Computed values

compound	symmetry	functional	result
Ga6Mo	No. 225	DFT-r2SCAN	electronic density of states near the Fermi level (within about 0.2 eV) 0.832 states/eV per atom
FeGaNNi2	No. 123	DFT-HSE06	electronic density of states near the Fermi level (within about 0.2 eV) 0.191 states/eV per atom; spin polarization near EF -12.24 %; polycrystalline shear modulus in the Voigt-Reuss-Hill approximation 79.72 GPa; Hill-averaged Young's modulus 205.8 GPa; elastic stiffness constant C11 296.2 GPa; elastic stiffness constant C12 102.8 GPa